## face-centered cubic argon
MS1 results
mean electron mass: 0.58 m_e
experimental value: electron mass 0.45 m_e (solid, from Wannier series of methyl iodide impurity, impurity absorption spectra)

## GaMnVC (P-6m2)
PET-OMat-S (machine-learned potential) results
energy of formation: -0.36 eV/atom